{"formula": "K₄Ag₂SbBi", "sg": "Amm2, #38", "xc": "BEEF-vdW", "hole conductivity effective mass (directional harmonic mean) [m_e]": 1.398}
{"formula": "Sc₂Se₃", "sg": "R-3c, #167", "xc": "AM05", "hole conductivity effective mass (directional harmonic mean) [m_e]": 0.310}
{"formula": "ordered Cs₂SnBr₁.₅Cl₀.₅I₂", "sg": "C2/m, #12", "xc": "PBEsol", "hole conductivity effective mass (directional harmonic mean) [m_e]": 0.164, "E_mix (ref. Cs₂SnCl₂I₂ and Cs₂SnBr₂I₂, both I4/mmm) [meV atom⁻¹]": 0.760}
{"formula": "CaRb₂Br₄", "sg": "C2/m, #12", "xc": "r2SCAN", "hole conductivity effective mass (directional harmonic mean) [m_e]": 1.246}
{"formula": "ZnAg₂SiO₄", "sg": "I-4, #82", "xc": "MS0", "hole conductivity effective mass (directional harmonic mean) [m_e]": 2.361}
{"formula": "MgCs₂Br₂Cl₂", "sg": "I4/mmm, #139", "xc": "LDA", "hole conductivity effective mass (directional harmonic mean) [m_e]": 1.503, "isotropic shear modulus μ (Hill approximation) [GPa]": 9.10, "E_Hill [GPa]": 24.41, "elastic stiffness coefficient c11 [GPa]": 47.25, "elastic stiffness coefficient c12 [GPa]": 19.53, "elastic stiffness coefficient c13 [GPa]": 12.70}
{"formula": "ordered Zn₀.₅Cd₀.₅GeN₂", "sg": "Pc, #7", "xc": "PBEsol", "hole conductivity effective mass (directional harmonic mean) [m_e]": 0.448, "E_mix (ref. ZnGeN₂ and CdGeN₂, both Pna21) [meV atom⁻¹]": 14.91}
{"formula": "ZnAl2SnN4", "sg": "Pm", "xc": "PBEsol", "hole conductivity effective mass (directional harmonic mean) [m_e]": 0.493, "maximum phonon frequency at Γ (simulation cell) [cm-1]": 723.1}
{"formula": "BiLi₂RbCl₆", "sg": "R-3, #148", "xc": "BLYP+D3(BJ)", "hole conductivity effective mass (directional harmonic mean) [m_e]": 3.081}
{"formula": "MgHgZn2Te2Se2", "sg": "P1", "xc": "LDA", "hole conductivity effective mass (directional harmonic mean) [m_e]": 0.176, "E_mix (ref. MgHgZn₂Te₄ and MgHgZn₂Se₄, both I-4) [meV atom⁻¹]": 8.984}
{"formula": "HgZn4S2Te3", "sg": "Cm", "xc": "PBEsol", "hole conductivity effective mass (directional harmonic mean) [m_e]": 0.444, "isotropic shear modulus μ (Hill approximation) [GPa]": 24.19, "E_Hill [GPa]": 63.37, "VRH Poisson's ratio": 0.310, "longitudinal sound velocity vl (polycrystalline) [km/s]": 3.824}
{"formula": "Al₃B₂As₅", "sg": "Imm2, #44", "xc": "r2SCAN+D3(BJ)+SOC", "hole conductivity effective mass (directional harmonic mean) [m_e]": 0.225}
{"formula": "InAlMgTe₄", "sg": "Ama2, #40", "xc": "r2SCAN", "hole conductivity effective mass (directional harmonic mean) [m_e]": 0.440, "E_mix (ref. MgAl₂Te₄ and MgIn₂Te₄, both Ama2) [meV atom⁻¹]": 6.558}
{"formula": "AlGa₂As₃", "sg": "Cc, #9", "xc": "HLE16", "hole conductivity effective mass (directional harmonic mean) [m_e]": 0.205}
{"formula": "GaRbF₃", "sg": "P-1, #2", "xc": "r2SCAN+D3(BJ)-ATM+SOC", "remark": "doubtful", "hole conductivity effective mass (directional harmonic mean) [m_e]": 5.133}
{"formula": "AgLi₂AsSe₄", "sg": "I-42m, #121", "xc": "HSE06", "hole conductivity effective mass (directional harmonic mean) [m_e]": 1.142}
{"formula": "ordered Hf₀.₅Zr₀.₅SSe", "sg": "Pm, #6", "case": "2D form, 2-layer-thick film", "xc": "rVV10", "hole conductivity effective mass (directional harmonic mean) [m_e]": 0.218}
{"formula": "ordered PbSnS₁.₅Se₀.₅", "sg": "P4mm, #99", "xc": "r2SCAN", "remark": "doubtful: the gap is so narrow that the bands may be inverted", "hole conductivity effective mass (directional harmonic mean) [m_e]": 0.185}
{"formula": "Mg2Cd2SeTe3", "sg": "Pm", "xc": "HSE06", "hole conductivity effective mass (directional harmonic mean) [m_e]": 0.435}
{"formula": "ordered SrSnSe₀.₅S₁.₅", "sg": "Cm, #8", "xc": "r2SCAN", "hole conductivity effective mass (directional harmonic mean) [m_e]": 0.118, "E_mix (ref. SrSnS₂ and SrSnSe₂, both Cm) [meV atom⁻¹]": -6.101}
{"formula": "SiC", "sg": "R3m, #160", "case": "2D form, 2-layer-thick film", "xc": "LDA", "hole conductivity effective mass (directional harmonic mean) [m_e]": 1.679}
{"formula": "ordered Na₀.₇₅Li₀.₂₅TiIrSn", "sg": "P-43m, #215", "xc": "PBEsol", "remark": "doubtful", "hole conductivity effective mass (directional harmonic mean) [m_e]": 0.746}
{"formula": "Mg₁₂S₁₀TeSe", "sg": "C2, #5", "xc": "HLE17", "remark": "doubtful", "hole conductivity effective mass (directional harmonic mean) [m_e]": 1.224}
{"formula": "CdSbO2F", "sg": "P21/m", "xc": "r2SCAN+D3(BJ)", "hole conductivity effective mass (directional harmonic mean) [m_e]": 0.871}